Calculated properties

Formula	Symmetry	Theory	Density of states within about 0.2 eV of the Fermi level [states/eV per atom]	Mean Fermi velocity [10⁵ m/s]
Ru2V	Immm	r2SCAN	1.293	3.489